orthorhombic In$_{3}$Zr$_{2}$Hf$_{3}$ (space group No. 47) by r2SCAN => CIE L* 76, a* coordinate in CIELAB color space 1, b* (CIELAB color) 4, chroma C* 5
RhPt4 (space group I4/m) by r2SCAN => real part of the dielectric function at 633 nm -24, absorptive part ε$_{2}$ of the complex permittivity for 633 nm light 25